First-principles data

Formula & Symmetry & Case & Theory & Mean outward shift of the defect site's first shell of neighbours [Å] & Largest shift of a host atom [Å] \\
\hline
Al$_4$N$_5$Sc & Cm, monoclinic & Sc$_{\mathrm{Al}}^{×}$ (site 3 of 4), supercell of 50 atoms & DFT-r2SCAN & 0.152 & 0.166 \\
TiTaB3 & Cmcm & neutral Ta-on-Ti antisite, 50-atom cell & DFT-r2SCAN & 0.018 & 0.021 \\